Crystal; Symmetry; Functional; Volume [Å³ per atom]
HfZrN; Pmn21; HSE12s+SOC; 15.6